α-MgCl2 in R-3m, #166, 2 GPa; PBE+D3(BJ); lattice constant a 3.567 Å; cell parameter along the c axis 16.77 Å; mass per unit volume 2.566 g/cm3; average nearest-neighbor distance ⟨dNN⟩ 2.476 Å; min. Cl–1NN distance 2.476 Å; maximum first-shell bond length around chlorine 2.476 Å; vs expt.: MgCl2 (R-3m) at ambient pressure: a = 3.632, c = 17.795 Å, density = 2.3 g/cm³ (298 K)
AuCuHg2Si2 in F222, #22, 10 GPa; PBEsol; lattice constant a 5.172 Å; lattice constant b 8.112 Å; cell parameter along the c axis 9.328 Å; mass per unit volume 12.19 g/cm3; average nearest-neighbor distance ⟨dNN⟩ 2.609 Å; min. Au–1NN distance 2.586 Å
NbSe2, 2D sheet; PBE; lattice constant a 3.484 Å; average nearest-neighbor distance ⟨dNN⟩ 2.615 Å; thickness between the outermost atoms 3.342 Å
WMo2ReS8 in Imm2, #44, (010)-plane biaxial strain: +0.8%; PBE+D3(BJ); lattice constant a 3.165 Å; lattice constant b 24.02 Å; cell parameter along the c axis 5.488 Å; mass per unit volume 6.513 g/cm3; average nearest-neighbor distance ⟨dNN⟩ 2.398 Å; min. Mo–1NN distance 2.403 Å
alpha-Si3N4, uniaxial [11-20] strain of -1%; PBEsol; lattice constant a 7.772 Å; cell parameter along the c axis 5.647 Å; mass per unit volume 3.175 g/cm3; average nearest-neighbor distance ⟨dNN⟩ 1.729 Å; min. N–1NN distance 1.723 Å; maximum first-shell bond length around nitrogen 1.753 Å; vs expt.: unstrained Si3N4 (α, P31c): a = 7.76, c = 5.62 Å, density = 3.2 g/cm³ (ceramic, hot pressed)
ErMn3CoC in P6/mmm, #191; PBE; lattice constant a 5.088 Å; cell parameter along the c axis 6.831 Å
SrFeGaO4 in Pnma, #62; PBE+U; lattice constant a 9.541 Å; lattice constant b 3.096 Å; cell parameter along the c axis 11.00 Å
Hf4CoCu in C2/m, -0.75% uniaxial strain along [010]; PBE; lattice constant a 11.31 Å; lattice constant b 3.156 Å; cell parameter along the c axis 6.388 Å; mass per unit volume 12.71 g/cm3; average nearest-neighbor distance ⟨dNN⟩ 2.779 Å; min. Cu–1NN distance 2.809 Å